Calculated properties

gahnite (Al2ZnO4) by r²SCAN0 => ε(0) 8.2; vs experimental value: static permittivity = 8.5 (ceramic, at 12.3 GHz)
brownmillerite AlFeCa2O5 by r²SCAN+U, with HSE06's ε∞ => ε(0) 16.1
pyrochlore Pt2Dy2O7 by PBE0 => ε(0) 13.6
BaPbO3 (Imma) by r²SCAN0 => ε(0) 22.8
InAsS3 (Cmc21) by HSEsol => ε(0) 33.2
La2O2Te (P-3m1) by r²SCAN => ε(0) 16.7
MgCd4Te5 (I-4m2) by HSEsol => ε(0) 9.3
MnBa2O3 (C2/c) by r²SCAN+U, with HSE06's ε∞ => ε(0) 18.1
Ti2BaO5 (C2) by HSE => ε(0) 35.3; vs experimental value: static permittivity = 200 (ceramic, 293 K, at 1 MHz)
Ti3Sr2O8 (Cmm2) by HSE => ε(0) 71.4
ferroelectric NbLiO3 (R3c) by r²SCAN => ε(0) 34.2; vs experimental value: static permittivity = 28 (single crystal, 298 K, component along modulating field)
MgCa3Si2O8 (Pmc21) by r²SCAN+U => ε(0) 8.7
chalcopyrite MgGeP2 by r²SCANh => ε(0) 10.1
TiLi4O4 (Cmcm) by HSE => ε(0) 7.9
ordered Mg0.75Cd0.25S (P-43m) by r²SCAN+rVV10 => ε(0) 6.7
Pt3Ba4O9 (P1) by r²SCAN0 => ε(0) 13.2
B1 RbF by r²SCAN0 => ε(0) 6.0; vs experimental value: static permittivity = 6.5 (NaCl structure, 300 K, 500 Hz to 20 MHz)
MnMgBi2O6 (C2/c) by r²SCAN+U, with HSE06's ε∞ => ε(0) 43.9
orthorhombic GaLuO3 by r²SCANh => ε(0) 18.3
ilmenite-type SnMgO3 (R-3) by r²SCAN => ε(0) 9.9; vs experimental value: SnMgO3 (phase not stated): static permittivity = 33 (ceramic, 293 K, at 1 MHz)
InP3O9 (Cc) by r²SCAN => ε(0) 5.5
Zn2MnTa2O8 (C2/c) by r²SCAN+U, with HSE06's ε∞ => ε(0) 17.7
ReLi5N4 (Pmmn) by r²SCANh => ε(0) 7.9
Ti6Bi7LaO24 (P1) by HSE => ε(0) 85.7; vs experimental value: Bi3.5La0.5Ti3O12 (alloy): static permittivity = 112 (at 1 MHz, polymeric precursor method)